DFT results

Crystal & Space group & Functional & Remark & Result \\
\hline
Cs$_3$Rb$_3$Zn$_2$HgTe$_3$ & #44 & PET-OMat-S (machine-learned potential) & - & highest Gamma-point phonon wavenumber of the calculated cell 73.50 cm^-1; alloy formation enthalpy from the F$\bar{4}$3m parent compounds CsRbHgTe and CsRbZnTe -0.213 meV per atom \\
Ba$_2$TiSnO$_6$ & #225 & SevenNet-l3i5 (machine-learned potential) & - & highest Gamma-point phonon wavenumber of the calculated cell 726.8 cm^-1 \\
ordered Cs$_{0.5}$Rb$_{0.5}$Mg$_{0.5}$Cd$_{0.5}$P & #25 & DFT (r2SCAN) & - & highest Gamma-point phonon wavenumber of the calculated cell 295.3 cm^-1; alloy formation enthalpy from the P4mm parent compounds CsRbMg$_2$P$_2$ and CsRbCd$_2$P$_2$ -6.239 meV per atom \\
Ti$_2$N$_2$O & #69 & DFT-PBEsol & doubtful: it relaxed to a cell whose proportions differ from the given one's by over 8% & highest Gamma-point phonon wavenumber of the calculated cell 859.6 cm^-1 \\
NaTaO$_3$ & #161 & DFT-PBEsol & - & highest Gamma-point phonon wavenumber of the calculated cell 938.3 cm^-1 \\
LiCu$_2$Rh$_3$S$_6$ & #148 & PET-OMat-S (machine-learned potential) & - & highest Gamma-point phonon wavenumber of the calculated cell 367.1 cm^-1 \\
Ba$_2$La$_2$O$_2$SeS$_2$ & #12 & DFT (r2SCAN) & - & highest Gamma-point phonon wavenumber of the calculated cell 522.8 cm^-1; alloy formation enthalpy from the C2/m parent compounds Ba$_2$La$_2$O$_2$S$_3$ and Ba$_2$La$_2$O$_2$Se$_3$ 19.38 meV per atom \\
KIO$_3$ & #31 & DFT (r2SCAN) & - & highest Gamma-point phonon wavenumber of the calculated cell 800.0 cm^-1 \\
Sr$_2$AsI & #166 & DFT (r2SCAN) & - & highest Gamma-point phonon wavenumber of the calculated cell 163.7 cm^-1 \\
Sr$_3$PbS & #221 & DFT (r2SCAN) & - & highest Gamma-point phonon wavenumber of the calculated cell 281.9 cm^-1 \\
MgInBr$_3$ & #221 & DFT-PBEsol & - & highest Gamma-point phonon wavenumber of the calculated cell 266.2 cm^-1 \\
ReIr$_5$ & #65 & MACE-MPA-0 (machine-learned potential) & - & highest Gamma-point phonon wavenumber of the calculated cell 179.0 cm^-1 \\
tetragonal AgInS$_2$ & - & PET-OMat-S (machine-learned potential) & - & highest Gamma-point phonon wavenumber of the calculated cell 297.7 cm^-1 \\
Ba$_3$GeS$_3$O$_2$ & #35 & DFT (r2SCAN) & - & highest Gamma-point phonon wavenumber of the calculated cell 684.6 cm^-1 \\
MgCd2Se2Te & Cm & DFT-PBEsol & - & highest Gamma-point phonon wavenumber of the calculated cell 276.5 cm^-1 \\
ordered Si$_{0.75}$Ge$_{0.25}$O$_2$ & #3 & DFT (r2SCAN) & - & highest Gamma-point phonon wavenumber of the calculated cell 905.0 cm^-1; alloy formation enthalpy from the Pbcn parent compounds GeO$_2$ and SiO$_2$ 13.29 meV per atom \\